DFT results

Within MS-PBEl, hexagonal HfZr2N (P63/mmc) is found to have an average DOS within approximately ±0.2 eV of the Fermi level of 0.900 states/eV per atom. Within SG4, orthorhombic AlZn2Ag3 (Cmmm) is found to have an average DOS within approximately ±0.2 eV of the Fermi level of 0.205 states/eV per atom. Within r²SCAN+rVV10, cubic platinum digermanide (Fm-3m) (in the PtSn2 lattice) is found to have an average DOS within approximately ±0.2 eV of the Fermi level of 0.478 states/eV per atom, a direction-averaged Drude plasma frequency of 6.033 eV and a directionally averaged resistivity–mean free path product of 11.68 10⁻¹⁶ Ω m². Within revTPSS, tetragonal Cu4KS3 (P4/mmm) (remark: doubtful: the average over energy may be far from the value at the Fermi level itself, and can even change the other way) is found to have an average DOS within approximately ±0.2 eV of the Fermi level of 0.496 states/eV per atom. Within r2SCAN, trigonal WNb5C3 (P3m1) (remark: doubtful) is found to have an average DOS within approximately ±0.2 eV of the Fermi level of 0.366 states/eV per atom. hexagonal PtAu (P-6m2) was studied in PBEsol, where its average DOS within approximately ±0.2 eV of the Fermi level equals 1.333 states/eV per atom and its average Fermi velocity equals 2.990 10⁵ m/s. tetragonal W2S (P4/nmm) (in the Nb2S lattice) was studied in rVV10, where its average DOS within approximately ±0.2 eV of the Fermi level equals 0.857 states/eV per atom. Within HSE06, NbV2 (Fd-3m) is found to have an average DOS within approximately ±0.2 eV of the Fermi level of 1.250 states/eV per atom, a C11 of 204.4 GPa, a C12 of 214.8 GPa and a C44 of 9.84 GPa. trigonal ordered TiS0.5Se0.5Te (P3m1) (-3.6% (0001) biaxial strain, out-of-plane dimension fixed) was studied in rVV10, where its average DOS within approximately ±0.2 eV of the Fermi level equals 0.504 states/eV per atom, its strain energy equals 24.89 meV atom⁻¹ and its mean biaxial stress (tension positive) equals -4.714 GPa. Within LDA, tetragonal ZnTi2Si (P4/mmm) is found to have an average DOS within approximately ±0.2 eV of the Fermi level of 0.659 states/eV per atom and an average Fermi velocity of 3.705 10⁵ m/s. orthorhombic LaInSiSn (Pmmm) (in the LaInGaSn lattice) was studied in r2SCAN, where its average DOS within approximately ±0.2 eV of the Fermi level equals 0.488 states/eV per atom, its direction-averaged Drude plasma frequency equals 6.783 eV and its directionally averaged resistivity–mean free path product equals 10.88 10⁻¹⁶ Ω m². Within PBEsol, monoclinic Ca2N2S (C2/c) (under uniaxial strain of -0.8% in the [010] direction) is found to have an average DOS within approximately ±0.2 eV of the Fermi level of 0.491 states/eV per atom, a strain energy of 0.231 meV atom⁻¹ and a uniaxial normal stress (compression negative) of -0.570 GPa. Within PBEsol, orthorhombic Pt2Ta (Immm) (shear strain of +2.4% between the [100] and [010] directions) is found to have an average DOS within approximately ±0.2 eV of the Fermi level of 0.508 states/eV per atom, an average Fermi velocity of 6.210 10⁵ m/s, a strain energy of 4.576 meV atom⁻¹ and a shear stress τ of 3.934 GPa. TaNiAl (Imma) (on the lattice of TaAgAl) was studied in optPBE-vdW, where its average DOS within approximately ±0.2 eV of the Fermi level equals 1.223 states/eV per atom. rhombohedral AlZr6N (R-3) was studied in HSE06, where its average DOS within approximately ±0.2 eV of the Fermi level equals 0.651 states/eV per atom. Mo2IrRh (P4/mmm) was studied in PBEsol+SOC, where its average DOS within approximately ±0.2 eV of the Fermi level equals 0.549 states/eV per atom and its average Fermi velocity equals 6.552 10⁵ m/s. Within MVS, ZrMoS2Te2 (P-6m2) is found to have an average DOS within approximately ±0.2 eV of the Fermi level of 0.529 states/eV per atom and a largest atomic spin magnetic moment of 0.007 Bohr magnetons. CdSe (Fm-3m) (+1% biaxial strain in the (001) plane) was studied in PBEsol, where its average DOS within approximately ±0.2 eV of the Fermi level equals 0.306 states/eV per atom, its average Fermi velocity equals 4.126 10⁵ m/s, its strain energy equals 1.749 meV atom⁻¹ and its mean biaxial stress (tension positive) equals 1.266 GPa. rock-salt HfC (Fm-3m) (+2% biaxial strain in the (111) plane) was studied in GW (G0W0 from PBE), where its average DOS within approximately ±0.2 eV of the Fermi level equals 0.130 states/eV per atom. Within rVV10, trigonal TiSeTe (P-3m1) (in the HfSeTe lattice) (remark: doubtful) is found to have an average DOS within approximately ±0.2 eV of the Fermi level of 0.610 states/eV per atom. Ta2CuPdAl2 (C2/m) was studied in r2SCAN (remark: doubtful: two programs disagree under PBEsol), where its average DOS within approximately ±0.2 eV of the Fermi level equals 0.631 states/eV per atom. Within LDA, orthorhombic CuTa (Pmmn) is found to have an average DOS within approximately ±0.2 eV of the Fermi level of 0.493 states/eV per atom and an average Fermi velocity of 4.227 10⁵ m/s. Within SG4, tetragonal AgVZr (P4/nmm) (pressurized to 2.5 GPa) is found to have an average DOS within approximately ±0.2 eV of the Fermi level of 0.810 states/eV per atom. rhombohedral Au2Pt3 (R-3m) was studied in HSE06, where its average DOS within approximately ±0.2 eV of the Fermi level equals 0.701 states/eV per atom. Sc4Al2CN (P-3m1) (on the lattice of Sc4Ga2CN) was studied in mBEEF, where its average DOS within approximately ±0.2 eV of the Fermi level equals 0.412 states/eV per atom. Within LDA, trigonal Co2Si2Ge (P-3m1) is found to have an average DOS within approximately ±0.2 eV of the Fermi level of 0.337 states/eV per atom. L10 titanium monoaluminide was studied in HISS, where its average DOS within approximately ±0.2 eV of the Fermi level equals 0.493 states/eV per atom and its average Fermi velocity equals 5.982 10⁵ m/s. TaPd4 (I4/m) was studied in PBEsol, where its average DOS within approximately ±0.2 eV of the Fermi level equals 0.822 states/eV per atom, its arithmetic mean of the Voigt and Reuss shear moduli equals 78.51 GPa, its isotropic Young's modulus in the Voigt–Reuss–Hill (VRH) scheme equals 211.1 GPa, its C11 equals 310.6 GPa, its C12 equals 164.2 GPa and its C13 equals 197.3 GPa. Within HSE06, orthorhombic Rh2W (Immm) is found to have an average DOS within approximately ±0.2 eV of the Fermi level of 0.604 states/eV per atom, an average Fermi velocity of 6.020 10⁵ m/s, an arithmetic mean of the Voigt and Reuss shear moduli of 145.8 GPa, an isotropic Young's modulus in the Voigt–Reuss–Hill (VRH) scheme of 379.1 GPa, a VRH Poisson's ratio of 0.301 and a polycrystalline longitudinal elastic wave velocity vl of 5.793 km s⁻¹. Within mBEEF, Ta2BeNb3 (R-3m) is found to have an average DOS within approximately ±0.2 eV of the Fermi level of 0.884 states/eV per atom. In experiments on unstrained Co2MnSi (L21, Fm-3m), the ordered moment is 3.6 μB (for Mn). Within r2SCAN, Heusler Co2MnSi (+3% equibiaxial strain in (110)) is found to have an average DOS within approximately ±0.2 eV of the Fermi level of 0.299 states/eV per atom, an average Fermi velocity of 5.409 10⁵ m/s, a spin polarisation near the Fermi level of 92.43 %, a largest atomic spin magnetic moment of 3.209 Bohr magnetons, a strain energy of 26.19 meV atom⁻¹ and a mean biaxial stress (tension positive) of 11.98 GPa. MnGa (P213) was studied in SCAN, where its average DOS within approximately ±0.2 eV of the Fermi level equals 0.676 states/eV per atom, its spin polarisation near the Fermi level equals -75.02 % and its largest atomic spin magnetic moment equals 3.323 Bohr magnetons.